{"compound": "baddeleyite-type NbON", "system": "neutral missing N atom", "method": "r²SCAN with the RPA's correction", "nitrogen vacancy energy E_vac with the random-phase approximation (RPA) correction [eV]": 2.00}
{"compound": "MgTi₄N₅", "space_group": "Immm, orthorhombic", "system": "neutral missing N atom", "method": "r²SCAN with the RPA's correction", "nitrogen vacancy energy E_vac with the random-phase approximation (RPA) correction [eV]": 2.83}
{"compound": "Ca₃BN₃", "space_group": "P4/mmm, tetragonal", "system": "neutral missing N atom", "method": "r²SCAN with the RPA's correction", "nitrogen vacancy energy E_vac with the random-phase approximation (RPA) correction [eV]": 2.99}